gas-phase dissociative electron attachment e⁻ + GaMe3(thf) → GaMe3⁻ + THF, thf: tetrahydrofuran | B2GP-PLYP-D3(BJ)//ωB97X-D3(BJ) (remark: not checked against measurements) | 0 K thermochemical threshold energy: 0.86 eV
Cr adatom on Ag(111) | r²SCAN+rVV10 (remark: this method missed its lab check on metal adatoms) | E_ad, free-atom reference (negative for exothermic adsorption): -1.930 eV
hydroxylated α-Al2O3(0001) slab bearing 15.3 bridging OH per square nanometer of surface, band of the bend of OH bonded to two Al (the highest in wavenumber of 3 such; one mode per cell) at the reacting site after the step O-H* + SiPh(OMe)3 → O-SiPh(OMe)2* + MeOH, supercell cross-section 1.4 nm² | r²SCAN+rVV10 (remark: such values missed their lab check in r2SCAN+rVV10; the product may have lower forms) | vibrational frequency in the harmonic approximation: 999 1/cm | harmonic frequency with H replaced by D: 749 1/cm
near-interface oxygen vacancy in a-La2O3/a-SiO2, d = 0.8 Å from interface 2 into a-La2O3, first shell 3 La / 1 Si, E_F = E_V (a-La2O3), μ ref. O2 molecule | HISS (remark: one site in one model; not checked against measurements) | formation energy for a defect charge of 0: 6.10 eV